First-principles data

crystal, space group, case, functional, remark, result
Sr₂Ca₆Ir, Fm3̄m, "palladium-on-iridium substitution (PdIr), 1 in every 4 substituted", r²SCAN+SOC, -, density of states within about 0.4 eV of the Fermi energy 0.886 states/eV per atom
ZrPdIn₅, P4/mmm, "nickel-on-palladium substitution (NiPd), 25% Ni-doped", HSE12s, -, density of states within about 0.4 eV of the Fermi energy 0.397 states/eV per atom
Ag₃Cu₄, P1, "neutral missing copper atom (VCu) (next to 5 Ag and 7 Cu), 35 atoms per supercell", HSE06 hybrid DFT, -, density of states within about 0.4 eV of the Fermi energy 0.232 states/eV per atom
Ta3WMo2N4, P4mm, "neutral Mo vacancy (5-fold site), 40-atom cell", WC, -, density of states within about 0.4 eV of the Fermi energy 0.384 states/eV per atom
CuGe2As3, Cm, -, HSE06 hybrid DFT, -, density of states within about 0.4 eV of the Fermi energy 0.056 states/eV per atom
Ti₃Fe, Cmcm, "neutral missing titanium atom (VTi) (14-fold site), 24 atoms per supercell", SG4, -, density of states within about 0.4 eV of the Fermi energy 1.314 states/eV per atom
C54-titanium disilicide, -, "rhenium-on-silicon substitution (ReSi), 1 in every 24 substituted", HSE06 hybrid DFT, -, density of states within about 0.4 eV of the Fermi energy 0.300 states/eV per atom
Zr₃InC, Pm3̄m, -, DFT (PBEsol), -, density of states within about 0.4 eV of the Fermi energy 0.528 states/eV per atom
Zr₆NbRh₅, C2/m, "scandium-on-zirconium substitution (ScZr) (next to 2 Nb and 6 Rh), 1 in every 12 substituted", optB88-vdW, -, density of states within about 0.4 eV of the Fermi energy 0.758 states/eV per atom
Ti₂MoSb, P4/mmm, -, r²SCAN+D3(BJ)-ATM+SOC, -, density of states within about 0.4 eV of the Fermi energy 0.652 states/eV per atom
LaRu₂Ga₃, P6/mmm, "germanium-on-gallium substitution (GeGa), 1 in every 18 substituted", r²SCAN+SOC, -, density of states within about 0.4 eV of the Fermi energy 0.750 states/eV per atom
ordered Hf₀.₅Zr₀.₅NbSn, I4mm, -, HSE06 hybrid DFT, -, density of states within about 0.4 eV of the Fermi energy 0.434 states/eV per atom
Ir₃Rh₁₅Al₁₆Ga₂, P1, middle pair, r²SCAN+SOC, -, density of states within about 0.4 eV of the Fermi energy 0.331 states/eV per atom
SrRh₆Sn₃As, P6̄m2, "neutral strontium self-interstitial (Srᵢ), 33 atoms per supercell", r2SCAN meta-GGA, -, density of states within about 0.4 eV of the Fermi energy 0.375 states/eV per atom
PdAu₆Sn, P6̄m2, -, r²SCAN-L, -, density of states within about 0.4 eV of the Fermi energy 0.324 states/eV per atom
MgCu₂In, P6₃/mmc, "neutral missing copper atom (VCu), 32 atoms per supercell", OFR2, -, density of states within about 0.4 eV of the Fermi energy 0.318 states/eV per atom
Ba₂IrO₆, P6₃mc, "rhodium-on-iridium substitution (RhIr), 1 in every 4 substituted", DFT (PBEsol), -, density of states within about 0.4 eV of the Fermi energy 0.611 states/eV per atom; near-EF spin polarization 1.75 %; total magnetization of the cell 0.668 Bohr magnetons; max. atomic spin moment ms 0.255 Bohr magnetons
L12 Ni₃Fe, Pm3̄m, "cadmium-on-nickel substitution (CdNi), 1 in every 24 substituted", r2SCAN meta-GGA, -, density of states within about 0.4 eV of the Fermi energy 0.643 states/eV per atom; near-EF spin polarization -58.80 %; max. atomic spin moment ms 3.142 Bohr magnetons
LaPdZnGe₂, I4̄m2, "indium-on-zinc substitution (InZn), 1 in every 5 substituted", vdW-DF-cx, -, density of states within about 0.4 eV of the Fermi energy 0.261 states/eV per atom
MgCoGe, P4/nmm, "iridium-on-cobalt substitution (IrCo), 1 in every 8 substituted", HSE06 hybrid DFT, -, density of states within about 0.4 eV of the Fermi energy 0.300 states/eV per atom
TaIr, P4/mmm, -, revTPSS, -, density of states within about 0.4 eV of the Fermi energy 0.733 states/eV per atom
ZrV₂Ga₄, I4/mmm, -, DFT (PBEsol), -, density of states within about 0.4 eV of the Fermi energy 0.481 states/eV per atom; VRH shear modulus G 98.04 GPa; polycrystalline Young's modulus (Hill) 240.6 GPa; elastic constant C11 259.8 GPa; elastic constant C12 125.2 GPa; elastic constant C13 72.78 GPa
Ca3Ag2Al7, R-3m, "Pd substituting for Ag, 1 in 8", HSE06 hybrid DFT, -, density of states within about 0.4 eV of the Fermi energy 0.330 states/eV per atom
IrPt, P4/nmm, "copper-on-iridium substitution (CuIr), 1 in every 16 substituted", HSE06 hybrid DFT, "doubtful: the average over energy may be far from the value at the Fermi level itself, and can even change the other way", density of states within about 0.4 eV of the Fermi energy 0.750 states/eV per atom
BaCu₂In, R3̄m, -, r2SCAN meta-GGA, -, density of states within about 0.4 eV of the Fermi energy 0.502 states/eV per atom
ordered TiTa₀.₅Nb₀.₅C₂, I4/mmm, "silicon-on-carbon substitution (SiC) (next to 2 Nb, 2 Ta and 2 Ti), 1 in every 16 substituted", MS1, -, density of states within about 0.4 eV of the Fermi energy 0.297 states/eV per atom
PtNb2S6, -, "neutral S vacancy (site 1 of 3) in a sheet, 27-atom cell", HSE03, -, density of states within about 0.4 eV of the Fermi energy 0.200 states/eV per atom
La₄IrSe₂S, P2/m, -, DFT (PBEsol), -, density of states within about 0.4 eV of the Fermi energy 0.691 states/eV per atom
Co2NiAl3, P3m1, "neutral Co-on-Ni antisite, 54-atom cell", DFT (PBEsol), -, density of states within about 0.4 eV of the Fermi energy 0.719 states/eV per atom; near-EF spin polarization -35.39 %; total magnetization of the cell 21.66 Bohr magnetons; max. atomic spin moment ms 1.333 Bohr magnetons
epsilon-elemental iron, -, "titanium at a substitutional site (TiFe), 1 in every 36 substituted", GAM, doubtful, density of states within about 0.4 eV of the Fermi energy 1.145 states/eV per atom; near-EF spin polarization -72.27 %; max. atomic spin moment ms 2.587 Bohr magnetons
SrMg5, P4/mmm, "neutral Mg vacancy (site 2 of 3), 54-atom cell", HSE03, -, density of states within about 0.4 eV of the Fermi energy 0.445 states/eV per atom
SrMg₂Zn₂In₂, R3̄m, "neutral missing zinc atom (VZn), 49 atoms per supercell", TASK, -, density of states within about 0.4 eV of the Fermi energy 0.242 states/eV per atom